Simulation summary

r2SCAN+rVV10 gives an O dangling bond with two Al back bonds close to the interface of amorphous Al$_2$O$_3$ on monolayer MoS$_2$ (1.3 Å into the a-Al$_2$O$_3$ from interface 1) (remark: one site in one model; the defect moves or rebonds away from this site; includes a wider rearrangement of the stack; its depth differs with its charge; the same calculation in HSE06 missed its lab check) a transition level above valence band of monolayer MoS2 (+1/-1) of 0.33 eV.
r2SCAN+rVV10 predicts that an O vacancy near the interface of amorphous SiO2 on monolayer MoS2 (1.8 Å into the amorphous SiO2 from interface 1) (remark: one site in one model; includes a wider rearrangement of the stack; the same calculation in HSE06 missed its lab check) has a transition level above valence band of monolayer MoS2 (+2/0) of 0.24 eV.
HISS gives V_S near the interface of amorphous HfO$_2$ deposited on monolayer MoS$_2$ (depth 1.5 Å in the MoS$_2$ monolayer from interface 1, 3 Mo neighbours) (remark: one site in one model; the same calculation in HSE06 missed its lab check) a transition level above valence band of monolayer MoS2 (+1/0) of 0.22 eV.
TASK gives V_S near the h-BN/1L-MoS$_2$ interface (distance to interface 1 = 1.5 Å, in 1L-MoS$_2$) (remark: one site in one model; one charge is only metastable; includes a wider rearrangement of the stack; a broken-symmetry spin state; the same calculation in HSE06 missed its lab check) a transition level above valence band of monolayer MoS2 (-1/-2) of 2.13 eV.